Computed values

monoclinic B2O3 [#9]
functional: HSE06 hybrid DFT
calculated E_gap: 7.73 eV
experimental value: B2O3 (amorphous): optical gap 7.2 eV (UV absorption edge)